Computed values

* Li2CuP (P63/mmc), Cd substituting for Li, 1 in 16: DFT-r2SCAN unit-cell edge length a 4.016 Å, c lattice constant 7.779 Å, average of the 11 shortest interatomic distances from the doping site 2.736 Å, ΔV/V (per-atom volumes) 1.649 %